Simulation summary

When BaIMnO2 (Cmcm) is calculated with r2SCAN meta-GGA, the mean Mn spin magnetic moment including the spin polarization it induces is 3.95 Bohr magnetons.

We ran r²SCAN+U on Ba2F8V (C2/m) and found that its mean V spin magnetic moment including the spin polarization it induces is 1 Bohr magnetons.